First-principles data

We ran GW (G0W0@PBE) on calcite-type ZnCO3 and found that its calculated energy band gap is 6.18 eV.
When rock-salt GeC [Fm-3m, cubic] is calculated with rSCAN, the atomic volume is 10.2 Å³/atom.
When Zr2Fe2AsI [R3m] (at 2.5 GPa) is calculated with GW (G0W0@PBE), the calculated energy band gap is 0.39 eV.
We ran GFN1-xTB (tight binding) on InGaN2 [P-4m2, tetragonal] (+4.5% uniaxial strain along [001]) (remark: without LO-TO splitting) and found that its maximum zone-center phonon frequency (no LO-TO splitting) is 435 cm⁻¹.